{"compound": "transition state for the gas-phase ligand-exchange reaction InF3 + SiH(CH3)3 → InHF2 + SiF(CH3)3", "system": "singlet path", "method": "ωB97X-D3(BJ)", "d(Si–F) of the forming bond [Å]": 2.03, "Mayer bond order (MBO) of the Si–F bond being formed": 0.42}
{"compound": "SiF(OH)3 + H2O → Si(OH)4 + HF protolysis transition state in the gas phase", "system": "singlet path", "method": "ωB97X-D3(BJ)", "breaking silicon–fluorine bond distance [Å]": 2.05, "Si–F Mayer BO (bond being broken)": 0.49, "breaking hydrogen–oxygen bond distance [Å]": 1.08, "H–O Mayer BO (bond being broken)": 0.67, "d(Si–O) of the forming bond [Å]": 1.80, "Mayer bond order (MBO) of the Si–O bond being formed": 0.78}
{"compound": "the product complex of the gas-phase ligand exchange HfHF3 + SiH4 → HfH2F2 + SiH3F", "system": "singlet", "method": "ωB97X-D3(BJ)", "distance between the Si and F atoms that become bonded in the reaction [Å]": 1.66, "Mayer bond order for the silicon–fluorine bond established in the course of the reaction": 0.85}
{"compound": "gas-phase silyl group transfer between SiF4 and SiHCl3 producing SiCl3SiF3 and HF", "method": "ωB97X-D3(BJ)", "R_Si–F (reacting bond in reactant 1) [Å]": 1.57, "Si–F Mayer bond order in the first reactant (reacting bond)": 1.20, "q_Hirshfeld(Si) in the first reactant [e]": 0.69, "length of the reacting H–Si bond in the second reactant [Å]": 1.47, "MBO of the reacting H–Si bond in reactant 2": 0.94}
{"compound": "transition state for the gas-phase ligand-exchange reaction HfH2F2 + SiH4 → HfH3F + SiH3F", "system": "singlet path", "method": "ωB97X-D3(BJ)", "d(Si–F) of the forming bond [Å]": 1.79, "Mayer bond order (MBO) of the Si–F bond being formed": 0.66}
{"compound": "the first transition state in the aqueous cleavage of the Si-F bond of Si(OH)3-F by water", "system": "no further explicit waters, etchant at 1 mol/L, associative path; at this point: Si-O forms", "method": "B3LYP-D4/C-PCM", "distance between the central Si and the leaving F [Å]": 1.634, "imaginary frequency magnitude [1/cm]": 115, "incipient Si–O bond length [Å]": 2.576, "∠(incoming group···central atom–leaving group) [degrees]": 179}